Calculated properties

Q: What does DFT-r2SCAN give for quaternary Heusler VCoRuSi?
A: The DOS at E_F is 0.31 per eV per atom.

Q: What does DFT-r2SCAN give for hexagonal Mg₃NiRh₂Zn₃ (P-62m, no. 189)?
A: The DOS at E_F is 0.35 per eV per atom.